Computed values

With r2SCAN-D4//PBE0-D3(BJ), we obtain for the gas-phase reaction LaMeCl2 → LaCl2 + Me (remark: not checked against measurements) a bond dissociation enthalpy at 298 K of 256.7 kJ/mol.
Calculations on the gas-phase reaction Ir(MeCp)(cod) → Ir(MeCp) + cod (cod: 1,5-cyclooctadiene) with ωB97M-V//PBE0-D3(BJ) (remark: not checked against measurements) yield a bond dissociation enthalpy at 298 K of 490.4 kJ/mol, a Gibbs energy of reaction at 298 K and 1 bar of 422 kJ/mol, a Gibbs energy of reaction at 500 K and 1 bar of 374 kJ/mol and a Gibbs energy of reaction at 700 K and 1 bar of 328 kJ/mol.
Calculations on the gas-phase reaction Ge(mmp)2 → Ge(mmp) + mmp (mmp: 1-methoxy-2-methyl-2-propoxo) with ωB97M(2)//PBE0-D3(BJ) (remark: not checked against measurements) yield a bond dissociation enthalpy at 298 K of 413.9 kJ/mol.
Calculations on the gas-phase reaction SnCl(OH)3 → Sn(OH)3 + Cl with PBE0-D3(BJ) yield a bond dissociation enthalpy at 298 K of 360.0 kJ/mol and a reaction entropy at 298 K and 1 bar of 130 J/(mol K).
Calculations on the gas-phase reaction GeCl3(NMe2) → GeCl3 + NMe2 with ωB97M-V//PBE0-D3(BJ) (remark: not checked against measurements) yield a bond dissociation enthalpy at 298 K of 297.7 kJ/mol, a Gibbs energy of reaction at 298 K and 1 bar of 241 kJ/mol, a Gibbs energy of reaction at 500 K and 1 bar of 202 kJ/mol and a Gibbs energy of reaction at 700 K and 1 bar of 164 kJ/mol.
Calculations on the gas-phase reaction Ti(OMe)3(OtBu) → Ti(OMe)2(OtBu) + OMe with ωB97M(2)//PBE0-D3(BJ) (remark: not checked against measurements) yield a bond dissociation enthalpy at 298 K of 392.9 kJ/mol.
With ωB97M(2)//PBE0-D3(BJ), we obtain for the gas-phase reaction Cu(hfac)(N2) → Cu(hfac) + N2 (hfac: hexafluoroacetylacetonato) (remark: this method missed its lab check) a bond dissociation enthalpy at 298 K of 93.3 kJ/mol.
With PBE0-D3(BJ), we obtain for the gas-phase reaction GeCl3(OtBu) → GeCl3 + OtBu (remark: not checked against measurements) a bond dissociation enthalpy at 298 K of 339.2 kJ/mol and a reaction entropy at 298 K and 1 bar of 189 J/(mol K).